First-principles data

We ran rVV10 on tin monoxide (SnO) (No. 64) and found that its ΔE$_f$ is -1.32 eV/atom. Experiment gives SnO (P4/nmm) a formation enthalpy of -286.8 kJ/mol.
We ran PBE on TiGeO$_4$ (No. 31) and found that its ΔE$_f$ is -2.25 eV/atom.
We ran PBE on Hf$_2$CS MAX phase (remark: doubtful: it includes the strain energy of another functional's geometry) and found that its ΔE$_f$ is -1.43 eV/atom.
When TaNb$_5$C$_6$ (No. 174) is calculated with MACE-MPA-0 (machine-learned potential), the ΔE$_f$ is -0.09 eV/atom.